Computed values

| Formula | Case | Functional | Remark | Hf 4f7/2 binding energy shift relative to the substrate peak [eV] |
|---|---|---|---|---|
| hydroxyl-covered monoclinic HfO2(-111) with OH densities of 2.3 nm⁻² (terminal) and 2.3 nm⁻² (bridging) | surface Hf atom (bonded to 6 O, and to Cl of the adsorbate; 1.8 Å below the adsorbate-free surface's top heavy atom; one of 3 alike) beside the adsorbed product of the step O-H* + MoCl5 → O-MoCl4* + HCl, surface coverage 0.76 nm⁻² | PBEsol ΔSCF on r2SCAN+rVV10 geometries | its lab check passed, but had no case like this; the product may have lower forms; less sure for a transition metal in a compound | 0.21 |